1. Sc$_{2}$Zr$_{3}$IrPt$_{2}$ (Ama2): the learned potential PET-MAD (at r2SCAN's structures) ML-potential formation energy E$_{form}$ -0.939 eV per atom, MLIP energy relative to the mixture or to the other trial 49 meV/atom, ML-potential pressure P at the DFT lattice parameters 0.4 GPa
2. Rh$_{7}$Ga$_{8}$ (Pm$\bar{3}$m): the learned potential PET-MAD (at r2SCAN's structures) ML-potential formation energy E$_{form}$ -0.708 eV per atom, MLIP-predicted E(compound) − E(mixture of competing compositions) 8 meV/atom, ML-potential pressure P at the DFT lattice parameters -0.4 GPa